formula; method; remark; dissociation energy at 0 K [eV]
gas-phase dissociation Si(nPr)Cl3 → Si(nPr)Cl2 + Cl; CCSD(T)//ωB97X-D3(BJ); not checked against measurements; 4.80